DFT results

With DFT (PBEsol), we obtain for tetragonal Al5P4As (I-4m2) (external pressure of 2 GPa) (remark: without LO-TO splitting) a highest phonon wavenumber at q = 0 (without LO–TO splitting) of 477 cm^-1.

With DFT (r2SCAN), we obtain for rhombohedral FrOsF6 (R-3m) ((10-10)-plane biaxial strain: +2%, cell clamped out of plane) (remark: without LO-TO splitting) a highest phonon wavenumber at q = 0 (without LO–TO splitting) of 673 cm^-1.